isolated neutral Be–Au diatomic system, lowest electronic state found, head-on collision, by centre-of-mass energy; scalar-relativistic ωB97M-V (remark: not checked against measurements); distance of closest approach (at 1000 eV) 0.3969 Å; distance of closest approach (at 3000 eV) 0.254 Å
an isolated pair of neutral H and Cu atoms, lowest electronic state found, head-on collision, by centre-of-mass energy; scalar-relativistic ωB97M-V (remark: not checked against measurements); distance of closest approach (at 1 eV) 0.978 Å; distance of closest approach (at 3 eV) 0.910 Å; distance of closest approach (at 10 eV) 0.771 Å; distance of closest approach (at 30 eV) 0.600 Å; distance of closest approach (at 100 eV) 0.4183 Å; distance of closest approach (at 300 eV) 0.2813 Å
isolated neutral Cr–Ru diatomic system, lowest electronic state found, head-on collision, by centre-of-mass energy; scalar-relativistic MP2 (remark: not checked against measurements); distance of closest approach (at 100 eV) 0.993 Å; distance of closest approach (at 300 eV) 0.796 Å; distance of closest approach (at 1000 eV) 0.595 Å; distance of closest approach (at 3000 eV) 0.4131 Å
an isolated pair of neutral Cd and Te atoms, lowest electronic state found, head-on collision, by centre-of-mass energy; scalar-relativistic ωB97M-V (remark: not checked against measurements); distance of closest approach (at 1000 eV) 0.728 Å; distance of closest approach (at 3000 eV) 0.526 Å
isolated neutral Li–Se diatomic system, lowest electronic state found, head-on collision, by centre-of-mass energy; scalar-relativistic ωB97M-V (remark: not checked against measurements); distance of closest approach (at 1 eV) 1.528 Å; distance of closest approach (at 3 eV) 1.419 Å; distance of closest approach (at 10 eV) 1.204 Å; distance of closest approach (at 30 eV) 0.934 Å; distance of closest approach (at 100 eV) 0.667 Å; distance of closest approach (at 300 eV) 0.4675 Å
isolated neutral Cu–Pt diatomic system, lowest electronic state found, head-on collision, by centre-of-mass energy; scalar-relativistic LDA (remark: not checked against measurements); distance of closest approach (at 300 eV) 0.874 Å; distance of closest approach (at 1000 eV) 0.657 Å; distance of closest approach (at 3000 eV) 0.4844 Å
isolated neutral Ru–Cs diatomic system, lowest electronic state found, head-on collision, by centre-of-mass energy; scalar-relativistic ωB97M-V (remark: not checked against measurements); distance of closest approach (at 1 eV) 2.007 Å; distance of closest approach (at 3 eV) 1.896 Å; distance of closest approach (at 10 eV) 1.713 Å; distance of closest approach (at 30 eV) 1.497 Å; distance of closest approach (at 100 eV) 1.227 Å; distance of closest approach (at 300 eV) 0.979 Å
isolated neutral Au–Hg diatomic system, lowest electronic state found, head-on collision, by centre-of-mass energy; scalar-relativistic CCSD(T) (remark: not checked against measurements); distance of closest approach (at 1 eV) 2.190 Å; distance of closest approach (at 3 eV) 2.047 Å; distance of closest approach (at 10 eV) 1.831 Å; distance of closest approach (at 30 eV) 1.597 Å; distance of closest approach (at 100 eV) 1.315 Å; distance of closest approach (at 300 eV) 1.055 Å
an isolated pair of neutral La and Tl atoms, lowest electronic state found, head-on collision, by centre-of-mass energy; scalar-relativistic Hartree-Fock (remark: not checked against measurements; lacks spin-orbit coupling, which matters here); distance of closest approach (at 1 eV) 2.534 Å; distance of closest approach (at 3 eV) 2.329 Å; distance of closest approach (at 10 eV) 2.005 Å; distance of closest approach (at 30 eV) 1.675 Å; distance of closest approach (at 100 eV) 1.328 Å
isolated neutral S–Hf diatomic system, lowest electronic state found, head-on collision, by centre-of-mass energy; scalar-relativistic CCSD(T) (remark: not checked against measurements); distance of closest approach (at 1000 eV) 0.575 Å
an isolated pair of neutral Cu and Hf atoms, lowest electronic state found, head-on collision, by centre-of-mass energy; scalar-relativistic LDA (remark: not checked against measurements; lacks spin-orbit coupling, which matters here); distance of closest approach (at 1 eV) 1.771 Å; distance of closest approach (at 3 eV) 1.680 Å; distance of closest approach (at 10 eV) 1.506 Å; distance of closest approach (at 30 eV) 1.304 Å; distance of closest approach (at 100 eV) 1.066 Å
isolated neutral P–Mo diatomic system, lowest electronic state found, head-on collision, by centre-of-mass energy; scalar-relativistic MP2 (remark: not checked against measurements; less sure, as one determinant describes the pair poorly); distance of closest approach (at 100 eV) 1.017 Å
isolated neutral S–K diatomic system, lowest electronic state found, head-on collision, by centre-of-mass energy; scalar-relativistic r2SCAN (remark: not checked against measurements); distance of closest approach (at 1 eV) 1.876 Å; distance of closest approach (at 3 eV) 1.755 Å; distance of closest approach (at 10 eV) 1.512 Å; distance of closest approach (at 30 eV) 1.232 Å; distance of closest approach (at 100 eV) 0.959 Å; distance of closest approach (at 300 eV) 0.694 Å
isolated neutral Ne–Sr diatomic system, lowest electronic state found, head-on collision, by centre-of-mass energy; scalar-relativistic LDA (remark: not checked against measurements); distance of closest approach (at 1 eV) 2.022 Å; distance of closest approach (at 3 eV) 1.768 Å; distance of closest approach (at 10 eV) 1.486 Å; distance of closest approach (at 30 eV) 1.209 Å; distance of closest approach (at 100 eV) 0.906 Å; distance of closest approach (at 300 eV) 0.681 Å
an isolated pair of neutral Br and Ag atoms, lowest electronic state found, head-on collision, by centre-of-mass energy; scalar-relativistic r2SCAN (remark: not checked against measurements); distance of closest approach (at 1 eV) 1.834 Å; distance of closest approach (at 3 eV) 1.754 Å; distance of closest approach (at 10 eV) 1.594 Å; distance of closest approach (at 30 eV) 1.384 Å; distance of closest approach (at 100 eV) 1.126 Å; distance of closest approach (at 300 eV) 0.900 Å
isolated neutral Rb–La diatomic system, lowest electronic state found, head-on collision, by centre-of-mass energy; scalar-relativistic CCSD(T) (remark: not checked against measurements); distance of closest approach (at 1000 eV) 0.701 Å; distance of closest approach (at 3000 eV) 0.4961 Å